According to r2SCAN+rVV10, Rb2Ag2HgCl6 in R-3m has a splitting of the top two valence bands of 0.00 eV.